Simulation summary

A Se atom occupying a Po lattice site in Cd2SPo (I-42d, #122) (1/8 substitution) was studied in HSE06 hybrid DFT, where its calculated largest energy gap near the Fermi level equals 0.842 eV and its calculated gap between the highest occupied and lowest unoccupied levels equals 0.842 eV. Within r2SCAN meta-GGA, Ni10Pd4CoFe (C2/m, #12) is found to have a theoretical density of 9.768 g/cm³, a mean distance to the closest neighbouring atom of 2.467 Å, a cell length a of 5.593 Å, a unit cell dimension b of 15.02 Å, a cell parameter along the c axis of 5.146 Å and a lattice parameter β (conventional cell) of 117.6 °. Within HSE06 hybrid DFT, a Zn atom occupying a Cu lattice site in CuLaCaSe2Te (Cmcm, #63) (1/6 substitution) is found to have a calculated largest energy gap near the Fermi level of 1.522 eV and a calculated gap between the highest occupied and lowest unoccupied levels of 0.000 eV. InFe2Nb (Fm-3m, #225) was studied in DFT-LDA (remark: doubtful: it includes the strain energy of another functional's geometry), where its formation energy per atom equals -0.11 eV atom⁻¹. AlNiZr (P-62m, #189) was studied in DFT (PBEsol), where its formation energy per atom equals -0.67 eV atom⁻¹. A neutral missing Mn atom (site 2 of 2) in MnNa2SiSe4 (P-4, #81) (supercell size: 32 atoms) was studied in MS1, where its net spin magnetisation per cell equals 4.999 μB and its largest local spin magnetic moment μ_spin equals 4.429 μB. A Ti atom occupying a Ca lattice site in CuCaSrGe2Si (Fmmm, #69) (1/4 substitution) was studied in r2SCAN meta-GGA, where its mean density of states in a window of roughly ±0.4 eV centred on EF equals 0.239 states/eV per atom and its spin polarisation near the Fermi level equals 9.83 %. Ni3Hf8Ge (P422, #89) was studied in DFT (PBEsol), where its cell volume per atom equals 17.7 A^3/atom. Within r2SCAN meta-GGA, the (110) surface of Cr2Co (I4/mmm) (8.5 Å film) is found to have a work function Φ of 4.59 eV. Within HSE12s, a sheet of HfSTe (P3m1, #156) (number of layers: 2) is found to have an E_vac − E_CBM of 4.61 eV. Within AM05, a (0001)-oriented AlAg surface (P63/m, #176) (9.4 Å slab) is found to have a calculated energy gap of 0.00 eV. Within DFT (PBEsol), a (100)-oriented Ta2CuO6 surface (Imm2, #44) (8.5 Å slab) is found to have a largest local spin magnetic moment μ_spin of 0.547 μB.